Ni₂MoO₆ [Pbcn, No. 60]
functional: r2SCAN+U
mass density: 5.66 g/cc
E_compound − E_competing phases: 174 meV atom⁻¹

CaMgMnO₄ [Pmc2₁, No. 26]
functional: r2SCAN+U
mass density: 4.26 g/cc
E_compound − E_competing phases: 31 meV atom⁻¹

Mg₃₀SiTe₃₂ [Cm, No. 8]
functional: r2SCAN+rVV10
mass density: 3.82 g/cc
E_compound − E_competing phases: 28 meV atom⁻¹
atomization energy per atom: 3.17 eV per atom

AgIn3Se5 [Cm]
functional: r2SCAN+rVV10
mass density: 5.64 g/cc
E_compound − E_competing phases: 26 meV atom⁻¹
atomization energy per atom: 3.31 eV per atom